Calculated properties

* zinc-blende InP (F-43m), C on P's site, charge -1, no free-carrier scattering: PBEsol (partly with r2SCAN force constants) + T-matrix and Boltzmann transport (remark: the same calculation in r2SCAN missed its lab check on dopants that give free carriers; the defect's scattering is probably a little low) lattice thermal conductivity at 300 K (1e17 defects/cm³) 51.1 W/(m K), lattice thermal conductivity at 300 K (1e18 defects/cm³) 50.7 W/(m K), lattice thermal conductivity at 300 K (1e19 defects/cm³) 47.5 W/(m K), lattice thermal conductivity at 300 K (1e20 defects/cm³) 33.3 W/(m K), lattice thermal conductivity at 300 K (1e21 defects/cm³) 16.9 W/(m K)
* alpha-Al2O3 (R-3c), Co on Al's site, charge -1, 3 unpaired electrons, no free-carrier scattering, averaged over directions: r2SCAN + T-matrix and Boltzmann transport (remark: this method missed its lab check on dopants that give free carriers; the defect's scattering is probably a little low; leaves out scattering by the defect's spin or reorientation) lattice thermal conductivity at 300 K (1e17 defects/cm³) 39.5 W/(m K), lattice thermal conductivity at 300 K (1e18 defects/cm³) 39.4 W/(m K), lattice thermal conductivity at 300 K (1e19 defects/cm³) 38.5 W/(m K), lattice thermal conductivity at 300 K (1e20 defects/cm³) 32.7 W/(m K), lattice thermal conductivity at 300 K (1e21 defects/cm³) 19.8 W/(m K)
* 3C-SiC (F-43m), Mg on Si's site, charge -2, no free-carrier scattering: PBEsol (partly with r2SCAN force constants) + T-matrix and Boltzmann transport (remark: the same calculation in r2SCAN missed its lab check on dopants that give free carriers; the defect's scattering is probably a little low; may not be converged in the phonon mesh) lattice thermal conductivity at 300 K (1e17 defects/cm³) 482 W/(m K), lattice thermal conductivity at 300 K (1e18 defects/cm³) 478 W/(m K), lattice thermal conductivity at 300 K (1e19 defects/cm³) 444 W/(m K), lattice thermal conductivity at 300 K (1e20 defects/cm³) 318 W/(m K), lattice thermal conductivity at 300 K (1e21 defects/cm³) 164 W/(m K)
* monoclinic gallium(III) oxide, P-for-Ga substitution, tetrahedral Ga site, charge +2, no free-carrier scattering, 1e20 defects/cm³, averaged over directions: PBEsol (partly with r2SCAN force constants) + T-matrix and Boltzmann transport (remark: the same calculation in r2SCAN missed its lab check on dopants that give free carriers; the defect's scattering is probably a little low) lattice thermal conductivity at 300 K (free paths limited by boundaries to 20 nm) 5.00 W/(m K), lattice thermal conductivity at 300 K (free paths limited by boundaries to 100 nm) 7.86 W/(m K), lattice thermal conductivity at 300 K (free paths limited by boundaries to 1000 nm) 11.8 W/(m K)
* hexagonal gallium nitride, P-for-Ga substitution, charge +2, no free-carrier scattering, 1e20 defects/cm³: r2SCAN + T-matrix and Boltzmann transport (remark: this method missed its lab check on dopants that give free carriers; the defect's scattering is probably a little low) lattice thermal conductivity at 300 K (perpendicular to c) 149 W/(m K), lattice thermal conductivity at 300 K (along c) 143 W/(m K)
* α-germanium, substitutional Li impurity, charge -3, Li relaxed off the site, like an interstitial beside a vacancy, no free-carrier scattering, 1e20 defects/cm³: r2SCAN + T-matrix and Boltzmann transport (remark: this method missed its lab check on dopants that give free carriers; rough, as its electronic state depends on the k-points; rough, as an atom is too loosely held to be harmonic; sensitive to a small gap between the defect's levels) lattice thermal conductivity at 300 K (free paths limited by boundaries to 20 nm) 5.08 W/(m K), lattice thermal conductivity at 300 K (free paths limited by boundaries to 100 nm) 7.88 W/(m K), lattice thermal conductivity at 300 K (free paths limited by boundaries to 1000 nm) 11.5 W/(m K)
* C (carbon) (Fd-3m), interstitial Fe atom, charge +1, 1 unpaired electron, no free-carrier scattering: PBEsol (partly with r2SCAN force constants) + T-matrix and Boltzmann transport (remark: the same calculation in r2SCAN missed its lab check on dopants that give free carriers; leaves out scattering by the defect's spin or reorientation; rough, as it's largely extrapolated to long waves; from a small supercell, whose images affect the defect strongly) lattice thermal conductivity at 300 K (1e21 defects/cm³) 131 W/(m K)
* MgO (Fm-3m), N on O's site, charge +1, 2 unpaired electrons, no free-carrier scattering, 1e20 defects/cm³: PBEsol (partly with r2SCAN force constants) + T-matrix and Boltzmann transport (remark: the same calculation in r2SCAN missed its lab check on dopants that give free carriers; the defect's scattering is probably a little low; leaves out scattering by the defect's spin or reorientation; sensitive to a small gap between the defect's levels) lattice thermal conductivity at 300 K (with only the defect's force-constant change) 36.2 W/(m K)
* tetragonal rutile tin dioxide, Zr-for-Sn substitution, neutral, 1e20 defects/cm³, averaged over directions: HSE06 (partly with r2SCAN force constants) + T-matrix and Boltzmann transport (remark: the same calculation in r2SCAN missed its lab check) lattice thermal conductivity at 300 K (free paths limited by boundaries to 20 nm) 11.8 W/(m K), lattice thermal conductivity at 300 K (free paths limited by boundaries to 100 nm) 22.5 W/(m K), lattice thermal conductivity at 300 K (free paths limited by boundaries to 1000 nm) 35.6 W/(m K)
* wurtzite AlN (P63mc), Sr on Al's site, charge -1, no free-carrier scattering, 1e20 defects/cm³, averaged over directions: r2SCAN + T-matrix and Boltzmann transport (remark: this method missed its lab check on dopants that give free carriers; the defect's scattering is probably a little low) lattice thermal conductivity at 300 K (with only the defect's force-constant change) 143 W/(m K)
* zinc-blende gallium arsenide (F-43m), interstitial H atom, charge +1, no free-carrier scattering, 1e20 defects/cm³: PBEsol (partly with r2SCAN force constants) + T-matrix and Boltzmann transport (remark: the same calculation in r2SCAN missed its lab check on dopants that give free carriers; the defect's scattering is probably a little low; from a small supercell, whose images affect the defect strongly; rough, as an atom is too loosely held to be harmonic) lattice thermal conductivity at 300 K (free paths limited by boundaries to 20 nm) 5.11 W/(m K), lattice thermal conductivity at 300 K (free paths limited by boundaries to 100 nm) 9.50 W/(m K), lattice thermal conductivity at 300 K (free paths limited by boundaries to 1000 nm) 14.8 W/(m K)
* rutile germania, N-for-O substitution, charge -1, no free-carrier scattering, averaged over directions: PBEsol (partly with r2SCAN force constants) + T-matrix and Boltzmann transport (remark: the same calculation in r2SCAN missed its lab check on dopants that give free carriers; the defect's scattering is probably a little low) lattice thermal conductivity at 300 K (1e17 defects/cm³) 44.9 W/(m K), lattice thermal conductivity at 300 K (1e18 defects/cm³) 44.9 W/(m K), lattice thermal conductivity at 300 K (1e19 defects/cm³) 44.7 W/(m K), lattice thermal conductivity at 300 K (1e20 defects/cm³) 43.0 W/(m K), lattice thermal conductivity at 300 K (1e21 defects/cm³) 33.8 W/(m K)
* zinc-blende aluminum arsenide, Be-for-Al substitution, charge -1, no free-carrier scattering, 1e20 defects/cm³: r2SCAN + T-matrix and Boltzmann transport (remark: this method missed its lab check on dopants that give free carriers; the defect's scattering is probably a little low) lattice thermal conductivity at 300 K (with only the defect's force-constant change) 87.7 W/(m K)
* zinc-blende GeSi, vanadium-for-Si substitution, ordered model, charge -1, 2 unpaired electrons, no free-carrier scattering: r2SCAN + T-matrix and Boltzmann transport (remark: this method missed its lab check on dopants that give free carriers; leaves out scattering by the defect's spin or reorientation; the real, disordered material conducts heat much less well) lattice thermal conductivity at 300 K (1e17 defects/cm³) 127 W/(m K), lattice thermal conductivity at 300 K (1e18 defects/cm³) 123 W/(m K), lattice thermal conductivity at 300 K (1e19 defects/cm³) 99.9 W/(m K), lattice thermal conductivity at 300 K (1e20 defects/cm³) 51.2 W/(m K), lattice thermal conductivity at 300 K (1e21 defects/cm³) 19.0 W/(m K)
* wurtzite InN (P63mc), As on In's site, charge +2, no free-carrier scattering, 1e20 defects/cm³, averaged over directions: HSE06 (partly with r2SCAN force constants) + T-matrix and Boltzmann transport (remark: the same calculation in r2SCAN missed its lab check on dopants that give free carriers; the defect's scattering is probably a little low) lattice thermal conductivity at 300 K (with only the defect's force-constant change) 74.9 W/(m K)
* zinc-blende gallium phosphide, Mo-for-Ga substitution, charge +1, 2 unpaired electrons, no free-carrier scattering, 1e20 defects/cm³: HSE06 (partly with r2SCAN force constants) + T-matrix and Boltzmann transport (remark: the same calculation in r2SCAN missed its lab check on dopants that give free carriers; the defect's scattering is probably a little low; leaves out scattering by the defect's spin or reorientation; from a small supercell, whose images affect the defect strongly) lattice thermal conductivity at 300 K (free paths limited by boundaries to 20 nm) 6.92 W/(m K), lattice thermal conductivity at 300 K (free paths limited by boundaries to 100 nm) 16.3 W/(m K), lattice thermal conductivity at 300 K (free paths limited by boundaries to 1000 nm) 37.2 W/(m K)
* BN (boron nitride) (F-43m), As-for-B substitution, charge +1, 1 unpaired electron, no free-carrier scattering, 1e20 defects/cm³: PBEsol (partly with r2SCAN force constants) + T-matrix and Boltzmann transport (remark: the same calculation in r2SCAN missed its lab check on dopants that give free carriers; the defect's scattering is probably a little low; leaves out scattering by the defect's spin or reorientation; from a small supercell, whose images affect the defect strongly) lattice thermal conductivity at 300 K (free paths limited by boundaries to 20 nm) 54.9 W/(m K), lattice thermal conductivity at 300 K (free paths limited by boundaries to 100 nm) 124 W/(m K), lattice thermal conductivity at 300 K (free paths limited by boundaries to 1000 nm) 200 W/(m K)
* silicon-I, interstitial H atom, charge -1, no free-carrier scattering, 1e20 defects/cm³: HSE06 (partly with r2SCAN force constants) + T-matrix and Boltzmann transport (remark: the same calculation in r2SCAN missed its lab check on dopants that give free carriers; from a small supercell, whose images affect the defect strongly) lattice thermal conductivity at 300 K (with only the defect's force-constant change, as if it had no mass) 130 W/(m K)
* cubic aluminum antimonide, Si-for-Al substitution, charge +1, no free-carrier scattering, 1e20 defects/cm³: PBEsol (partly with r2SCAN force constants) + T-matrix and Boltzmann transport (remark: the same calculation in r2SCAN missed its lab check on dopants that give free carriers; the defect's scattering is probably a little low) lattice thermal conductivity at 300 K (free paths limited by boundaries to 20 nm) 4.38 W/(m K), lattice thermal conductivity at 300 K (free paths limited by boundaries to 100 nm) 10.1 W/(m K), lattice thermal conductivity at 300 K (free paths limited by boundaries to 1000 nm) 21.1 W/(m K)
* B4 zinc oxide, Er-for-Zn substitution, charge +1, no free-carrier scattering, 1e20 defects/cm³, averaged over directions: r2SCAN + T-matrix and Boltzmann transport (remark: this method missed its lab check on dopants that give free carriers) lattice thermal conductivity at 300 K (with only the defect's mass change) 33.2 W/(m K)
* zinc-blende GaSb (F-43m), B on Ga's site, neutral, 1e20 defects/cm³: HSE06 (partly with r2SCAN force constants) + T-matrix and Boltzmann transport (remark: the same calculation in r2SCAN missed its lab check) lattice thermal conductivity at 300 K (with only the defect's mass change) 35.1 W/(m K), lattice thermal conductivity at 300 K (with only the defect's force-constant change) 31.2 W/(m K)
* bixbyite In2O3 (Ia-3), Cu on In's site, S6-symmetric In site, charge +2, no free-carrier scattering, 1e20 defects/cm³: HSE06 (partly with r2SCAN force constants) + T-matrix and Boltzmann transport (remark: the same calculation in r2SCAN missed its lab check on dopants that give free carriers; the defect's scattering is probably a little low) lattice thermal conductivity at 300 K (free paths limited by boundaries to 20 nm) 3.50 W/(m K), lattice thermal conductivity at 300 K (free paths limited by boundaries to 100 nm) 5.68 W/(m K), lattice thermal conductivity at 300 K (free paths limited by boundaries to 1000 nm) 9.38 W/(m K)
* ZnInGaO4 (indium gallium zinc oxide) (R3m), As-for-Ga substitution, ordered model, charge +2, no free-carrier scattering, 1e20 defects/cm³, averaged over directions: HSE06 (partly with r2SCAN force constants) + T-matrix and Boltzmann transport (remark: the same calculation in r2SCAN missed its lab check on dopants that give free carriers; the real, disordered material conducts heat much less well) lattice thermal conductivity at 300 K (with only the defect's mass change) 25.4 W/(m K)
* beta-silicon nitride, averaged over directions: PBEsol (partly with r2SCAN force constants) + Boltzmann transport (3- and 4-phonon and isotope scattering) (remark: the same calculation in r2SCAN missed its lab check; this method makes the pure crystal's conductivity far too high) lattice thermal conductivity at 300 K (free paths limited by boundaries to 20 nm) 23.2 W/(m K), lattice thermal conductivity at 300 K (free paths limited by boundaries to 100 nm) 58.8 W/(m K), lattice thermal conductivity at 300 K (free paths limited by boundaries to 1000 nm) 119 W/(m K)
* B3 aluminum phosphide, Mo-for-Al substitution, charge +1, 2 unpaired electrons, no free-carrier scattering, 1e20 defects/cm³: r2SCAN + T-matrix and Boltzmann transport (remark: this method missed its lab check on dopants that give free carriers; the defect's scattering is probably a little low; leaves out scattering by the defect's spin or reorientation) lattice thermal conductivity at 300 K (free paths limited by boundaries to 20 nm) 10.8 W/(m K), lattice thermal conductivity at 300 K (free paths limited by boundaries to 100 nm) 20.9 W/(m K), lattice thermal conductivity at 300 K (free paths limited by boundaries to 1000 nm) 33.3 W/(m K)
* cubic boron arsenide (F-43m), Mo-for-B substitution, charge +1, 2 unpaired electrons, no free-carrier scattering: HSE06 (partly with r2SCAN force constants) + T-matrix and Boltzmann transport (remark: the same calculation in r2SCAN missed its lab check on dopants that give free carriers; leaves out scattering by the defect's spin or reorientation; rough, as it's largely extrapolated to long waves; from a small supercell, whose images affect the defect strongly) lattice thermal conductivity at 300 K (1e21 defects/cm³) 34.9 W/(m K)